DFT results

| Crystal | Symmetry | Method | Total energy per atom referenced to the wurtzite (B4) structure [meV per atom] |
|---|---|---|---|
| BN | P63/mmc | non-SCC DFTB (tight binding) | 2066 |